Calculated properties

Within transition-state theory on RPBE//r2SCAN+rVV10, the reaction Cl* + H* → HCl(g) (recombinative desorption) at two top atoms that face each other across a trough (In-Cl and P-H) on otherwise bare InP(110) (1.47 nm² surface cell) (remark: r2SCAN+rVV10 missed its lab check on barriers; the saddle may be that of another motion) is found to have a lg(k/s⁻¹) at 400 °C of 7.2, a lg(k/s⁻¹) at 550 °C of 8.4 and a lg(k/s⁻¹) at 700 °C of 9.3.